DFT results

ScGaAl2N4 (space group Cm), at 10 GPa by PBE (remark: doubtful) -> hole effective mass (harmonic mean over directions) 2.002 mₑ
Ba2LaTaO6 (space group C2/m) by r²SCAN (remark: doubtful) -> hole effective mass (harmonic mean over directions) 1.932 mₑ